DFT results

orthorhombic AgW (100) surface (Cmme), 7.9 Å film; r²SCAN+SOC; surface energy σ 1.93 J/m²
LaTaGe (P4/nmm), (100) surface, 4.0 Å film; MACE-MPA-0 (machine-learned potential); surface energy σ 1.27 J/m²